When TiMnS4 [P2_1/c, #14] is calculated with DFT-LDA (remark: doubtful), the formation energy per atom is -0.98 eV per atom.

We ran GGA-PBE on LaAlS3 [I-4m2, #119] and found that its formation energy per atom is -1.50 eV per atom.

We ran DFT-LDA on CdZnO2 [P-4m2, #115] and found that its formation energy per atom is -1.34 eV per atom.

When Ga2AlAs3 [P3m1, #156] is calculated with GGA-PBE, the formation energy per atom is -0.39 eV per atom.